We ran PBEsol on MgBa2SeO6 (Fm-3m, no. 225) and found that its conduction-band effective mass is 0.29 mₑ.
When MgRb2HF3 (Immm, no. 71) is calculated with LDA, the conduction-band effective mass is 0.70 mₑ.